Computed values

We ran r²SCAN+rVV10 on a single W adatom on Ru(0001) with Al in a quarter of its top layer (remark: this method missed its lab check on metal adatoms; the slab's magnetism may be an artefact; the added element's arrangement is assumed) and found that its E_b of the adatom relative to the free atom (negative = bound) is -6.794 eV.